| Formula | Case | Method | Remark | Core-level Ti 2p3/2 binding energy (from the Fermi level, calibrated to one measured line) [eV] |
|---|---|---|---|---|
| clean TiN(100) | surface Ti atom (bonded to 5 N, and to Ga of the adsorbate; level with the adsorbate-free surface's top heavy atom) beside the adsorbed product of the step GaMe3 → GaMe2* + Me*, areal coverage of 0.86 per square nanometer | PBEsol ΔSCF on r2SCAN+rVV10 geometries | its lab check passed, but had no case like this; the program warned about the relaxation's electronic state; its calibration, in a metal, may not carry over; the product may have lower forms | 454.69 |